Simulation summary

Ta3Pt4 (I4/mmm, #139); r2SCAN; crystallographic density D_x 19.08 g/cm³; energy relative to competing phases 9 meV/atom; cohesive energy per atom 7.35 eV/atom; electronic DOS g(E_F) 0.41 per eV per atom
EuRhIn2 (Cmcm); r2SCAN; crystallographic density D_x 8.80 g/cm³; energy relative to competing phases -37 meV/atom; cohesive energy per atom 3.76 eV/atom; electronic DOS g(E_F) 0.71 per eV per atom
CuAl5 (P4/mmm); r2SCAN; crystallographic density D_x 3.65 g/cm³; energy relative to competing phases 50 meV/atom; cohesive energy per atom 3.70 eV/atom; electronic DOS g(E_F) 0.35 per eV per atom
Ge2Te3 (Cc, #9); r2SCAN+rVV10; crystallographic density D_x 5.42 g/cm³; energy relative to competing phases 99 meV/atom; cohesive energy per atom 3.08 eV/atom
NbVInC (P6_3mc, #186); r2SCAN; crystallographic density D_x 7.71 g/cm³; energy relative to competing phases 19 meV/atom; cohesive energy per atom 5.74 eV/atom; electronic DOS g(E_F) 0.40 per eV per atom
Fe5O(PO4)3 (P2_1/m, #11); r2SCAN+U; crystallographic density D_x 3.74 g/cm³; energy relative to competing phases 51 meV/atom
SrPdPtAs2 (P21/c); r2SCAN+rVV10; crystallographic density D_x 9.07 g/cm³; energy relative to competing phases 77 meV/atom; cohesive energy per atom 4.55 eV/atom; electronic DOS g(E_F) 0.46 per eV per atom
HgIn4As4Se (R3m, #160); r2SCAN+rVV10; crystallographic density D_x 6.09 g/cm³; energy relative to competing phases 10 meV/atom; cohesive energy per atom 2.97 eV/atom